We ran CCSD(T)//ωB97X-D3(BJ) on the gas-phase ion-pair formation e⁻ + SbOF2 → SbF2⁺ + O⁻ + e⁻ (remark: not checked against measurements) and found that its thermochemical threshold energy at 0 K is 10.37 eV. We ran rev-vdW-DF2 on the reaction Ni(iPr-amd)* → Ni* + iPr-amd* on Ni-terminated δ-Ni2Si(100) (axes b < a < c) (iPr-amd: N,N'-diisopropylacetamidinate) and found that its Ni-N distance in the transition state (breaking bond) is 2.84 Å, its magnitude of the transition state's imaginary frequency (rigid slab) is 58 cm-1, its net Bader charge on the adsorbate in the transition state is -0.46 e and its zero-point correction to the forward barrier is -0.01 eV. We ran RPBE//r²SCAN+rVV10 on the etch step (*Ge)2(*GeCl)SiCl + Cl(g) → (*Ge)2SiCl2 + *GeCl• (Cl• breaking the Si-Ge dimer bond, from the Si side; Ge in place of three of the site's Si neighbours) on Cl-terminated Si(100)-(2×1), one Cl per dimer atom (1.18 nm² surface cell) (remark: not checked against measurements; other bonds change too; without the halogen atom's spin-orbit coupling) and found that its reaction energy (from the separated reactants to the product) is -0.89 eV. When the dissociative attachment process e + SiF₃ → F⁻ + SiF₂ in the gas phase is calculated with ωB97M-V//ωB97X-D3(BJ) (remark: not checked against measurements), the thermochemical threshold energy at 0 K is 0.94 eV. We ran optB88-vdW//rev-vdW-DF2 on the reaction RuO(PhEt)* → Ru(PhEt)* + O* on Ru(10-11) (PhEt: ethylbenzene) (remark: this method puts whole depositions too far uphill) and found that its reaction energy (each species adsorbed separately) is -0.42 eV. When the gas-phase dissociation AlF3(py)⁻ → AlF3⁻ + pyridine (py: pyridine) is calculated with ωB97M-V//ωB97X-D3(BJ) (remark: not checked against measurements), the dissociation energy at 0 K is 2.13 eV. We ran HSE06 ΔSCF on r²SCAN+rVV10 geometries on a Ge atom (bonded to 2 H, and to O of the surface) of intact adsorbed GeH2 on hydroxylated α-Al₂O₃(0001) slab carrying 15.3 bridging OH groups per square nanometer of surface (adsorbed at an areal density of 0.73/nm²) (remark: not checked against measurements; a 3p hole stands in for the 3d one) and found that its core-level Ge 3d5/2 binding-energy shift (relative to Ge bonded to 2 H in gaseous GeH2) is -3.47 eV. When a Ga atom (neighbours O at 1.81, 1.85 and 1.97 Å; nearest metal Ga at 2.87 Å; 1.75 Å from the defect) with the most spin in its sphere at an O vacancy (charge +1; the missing O was bonded to 1 In and 2 Ga; nearest metals Ga at 1.7 Å, In at 2.0 Å, Ga at 2.4 Å, Zn at 2.7 Å and Ga at 3.6 Å) in amorphous phase of In-Ga-Zn-O with 1:2:1 cation stoichiometry is calculated with HSE06 on r²SCAN geometries (remark: a learned potential made the glass; this form is never the stable one in HSE06), the net s spin on the atom (in its PAW sphere) is 0.081 electrons, the net p spin on the atom (in its PAW sphere) is 0.094 electrons and the net d spin on the atom (in its PAW sphere) is 0.010 electrons. We ran transition-state theory with Eckart tunneling on PBE0-D3(BJ)//ωB97X-D3(BJ) on the gas-phase reaction Hf(CH3)2Cp2 + Si(OH)(NH2)3 → Hf(OSi(NH2)3)(CH3)Cp2 + CH4 (second reactant: a molecular model of a silanol on nitride; surface modeled: silicon nitride) (remark: not checked against measurements) and found that its log10 of the rate constant in cm³ molecule⁻¹ s⁻¹ (100 °C, high-pressure limit) is -18.6, its log10 of the rate constant in cm³ molecule⁻¹ s⁻¹ (200 °C, high-pressure limit) is -18.4, its log10 of the rate constant in cm³ molecule⁻¹ s⁻¹ (300 °C, high-pressure limit) is -18.3 and its log10 of the rate constant in cm³ molecule⁻¹ s⁻¹ (400 °C, high-pressure limit) is -18.2. We ran ωB97M-V/C-PCM//B3LYP-D4 on the Si–Si bond-breaking reaction in H2O solution between the OH⁻ anion and an edge SiHF-Si unit of the H-saturated Si10 cage representing a silicon (100) facet (associative pathway, 3 additional explicit waters, etchant concentration 1 mol/L) (remark: this method missed its lab check; rough, as its top isn't a saddle) and found that its Gibbs energy barrier at 25 °C (largest rise from the reactants or any minimum reached first) is 38.6 kJ/mol and its log10 of the Eyring rate per bond in s⁻¹ (25 °C, 1 mol/L of etchant) is 6.0. When an O atom (bonded to 4 In; 2.74 Å from the defect) at an O vacancy holding one H (charge -1; as H on metal; the missing O was bonded to 1 In, 1 Ga and 1 Zn; nearest metals In at 1.8 Å, Zn at 1.9 Å, Ga at 2.1 Å, In at 2.7 Å and In at 3.5 Å) in InGaZnO₄ in the amorphous state is calculated with LAK on r²SCAN geometries (remark: such values missed their lab check; a learned potential made the glass; it may ionize in a larger cell; metals trap two of the electrons, and in HSE06 such forms are almost never as stable as charge +1), the quadrupole coupling C_Q of ¹⁷O is 2.75 MHz. We ran PBEsol on r²SCAN geometries on an excess Ru atom in non-crystalline Hf₂Si₂O₅N₂ (q = +1, midgap Fermi level, mean over the most stable site in each supercell) (remark: not checked against measurements; a learned potential made the glass) and found that its solution energy (against bulk Ru) is 2.98 eV and its solution energy (against a free Ru atom) is -4.78 eV. When the reaction Rh(acac)(CO)2* → Rh(acac)(CO)* + CO* on Rh(111) precovered with 10.2 H per nm² (1.57 nm² cell, acac: acetylacetonate) is calculated with harmonic transition-state theory on optB88-vdW//rev-vdW-DF2 (remark: the same calculation in rev-vdW-DF2 missed its lab check on clean surfaces' barriers; may be too fast, as any rise to the separated fragments isn't counted), the log10 of the forward rate constant in s⁻¹ (200 °C) is 10.0, the log10 of the forward rate constant in s⁻¹ (300 °C) is 10.6, the log10 of the forward rate constant in s⁻¹ (400 °C) is 11.0 and the log10 of the reaction probability per collision from the gas (300 °C, if the layer doesn't block it) is 0.0. We ran rev-vdW-DF2//r²SCAN+rVV10 on the reaction O-Hf(NMe2)3* + O3 → O-Hf(NMe2)2(NMeCH2-OOOH)* (oxidant's insertion; following O-H* + Hf(NMe2)4 → O-Hf(NMe2)3* + HNMe2; the grafted Hf is bonded to two O of the surface) on hydroxylated (-111) surface of monoclinic HfO₂, bearing 2.3 terminal and 2.3 bridging OH groups per square nanometre (1.31 nm² surface cell) (remark: not checked against measurements; an electron probably moves on adsorption; its electronic state is in doubt; the surface has already gained unpaired spins) and found that its adsorption energy before reaction (negative if bound) is -1.37 eV. We ran LAK on r²SCAN geometries on an O atom (bonded to 1 In, 1 Ga and 2 Zn; 2.86 Å from the defect) at interstitial H (charge -1; as H on metal; nearest metals In at 1.8 Å, Ga at 2.7 Å, Ga at 2.7 Å, Zn at 2.8 Å and Zn at 2.9 Å) in amorphous phase of In-Ga-Zn-O with 1:3:2 cation stoichiometry (remark: such values missed their lab check; a learned potential made the glass; usually not the lowest form at this charge; the sign means little, as η is near 1) and found that its quadrupole coupling C_Q of ¹⁷O is 3.24 MHz. We ran r²SCAN-D4//rev-vdW-DF2 on solid Hf(C5Me5)(CH6B)3 (CH6B has SMILES [BH3-]C) (molecular crystal, space group P43, 4 formula units per primitive cell, hypothetical packing copied from the Zr analogue) (remark: the same calculation in rev-vdW-DF2 missed its lab check on differences between like compounds) and found that its static sublimation energy (no vibrations) is 96.2 kJ/mol, its sublimation enthalpy at 298 K (estimated as the static energy minus 2RT) is 91.2 kJ/mol and its D4 dispersion part of the static sublimation energy is 66.2 kJ/mol.